PBE+SOC gives PbSn2 (Fm-3m) (on the lattice of PtSn2) (remark: doubtful) an electronic DOS in a window of about ±0.2 eV centered on the Fermi energy of 0.384 states/eV per atom.